[hybrid DFT (HSE06)] Cu2HfSe3 [C2/m]: calculated band gap = 1.46 eV
[r²SCAN+D3(BJ)] V₃Te₄Se₂ [P3m1, trigonal]: density of states within about 0.2 eV of the Fermi level = 0.213 states/eV per atom, spin polarisation near the Fermi level = 39.59 %, largest spin moment on one atom = 1.305 μB
[DFT (PBEsol)] Ca₂HfO₄ [I4/mmm, tetragonal] (remark: without LO-TO splitting): highest zone-center phonon frequency = 658 cm-1
[HSE06+D3] SiSe₂ [Ibam, orthorhombic], at 4 GPa: calculated band gap = 2.19 eV; vs observed: SiSe2 (phase not stated) at ambient pressure: band gap = 2.4 eV